DFT results

Na2Sn2Ge2O7 (P321, No. 150) by r²SCAN → magnetization M 0.00 μ_B/atom
Li2ZnSe2 (P3m1) by r²SCAN → V/N 19.1 Å³ per atom
Nb2Co2GaSb (P-4m2, No. 115) by r²SCAN → incompressibility 177 GPa
IrO2F (C2/c) by r²SCAN → ΔE_f -0.94 eV per atom
RbNaZn3O4 (Cm, No. 8) by r²SCAN → magnetization M 0.00 μ_B/atom
TlCuTe (P2_13, No. 198) by r²SCAN → ΔE_f -0.17 eV per atom
CrNbN2 (P6_3/mmc, No. 194) by r²SCAN → V/N 9.8 Å³ per atom
PbClF (F-43m, No. 216) by r²SCAN → ΔE_f -1.80 eV per atom; vs expt.: PbClF (tetragonal, P4/nmm): formation enthalpy = -534 kJ/mol
NaTe3 (Cmcm) by r²SCAN+rVV10 → transparency bandwidth above the lowest plasmon energy 0.43 eV, hyperbolic window width ΔE 3.64 eV, CIELAB chroma C*_ab 0.00, L* 86, color coordinate a* 0.00, b* (yellowness/blueness) 0.00
TiS (P-6m2) by HSE → theoretical band gap 0.00 eV
LiCu2NbS4 (P-42m, No. 111) by r²SCAN+rVV10 → theoretical band gap 1.58 eV
inverse Heusler Fe2RhGe by r²SCAN, from the Fermi surface → directionally averaged Drude plasma energy 5.40 eV
SbPO4 (P2_1/m, No. 11) by HSE → theoretical smallest valence-to-conduction band separation at the same k-point 5.88 eV
CaGeN (P4/nmm), wavelength: 550, thickness: 20 by r²SCAN+rVV10 → b* (yellowness/blueness) 20, CIELAB chroma C*_ab 20, solar absorptance of a flat surface 40 %, T_vis (20 nm film) 60 %, hyperbolic window width ΔE 2.04 eV
Cs4MgZnO4 (I222) by r²SCAN → magnetization M 0.00 μ_B/atom
cubic antiperovskite Ba3SnO by r²SCAN → incompressibility 41 GPa
beta-MgAgSb by r²SCAN, for the best-conducting or the mean polarisation → E_pl of the lowest plasmon mode (best-conducting or average polarization) 13.01 eV
Ti3O4F2 (P4/mmm, No. 123), wavelength: 633, thickness: 10 by PBEsol, from the optical spectrum → Drude plasma frequency 4.47 eV
TlSbSe2 (R3m, No. 160), gap: HSE06, wavelength: 589, thickness: 500 by r²SCAN with independent particles and HSE06's gap → independent-particle electronic dielectric constant 17.48
KTi2Ni3Bi3 (Imm2) by r²SCAN → density 8.52 g cm⁻³, energy relative to competing phases 238 meV atom⁻¹, cohesive energy of the solid 3.61 eV per atom
RbClF (I4/mmm, No. 139) by r²SCAN → V/N 24.7 Å³ per atom
YNiSn (P-62m) by r²SCAN → ΔE_f -0.68 eV per atom
Zr3HgAl (Cmmm, No. 65) by r²SCAN with the coupling to phonons → electronic specific heat coefficient γ calculated with r2SCAN 11.64 mJ/(mol K²)
CaRhIn5 (P4/mmm, No. 123) by r²SCAN → ρ(300 K) for 8 nm × 8 nm wire from r2SCAN 30.7 uOhm cm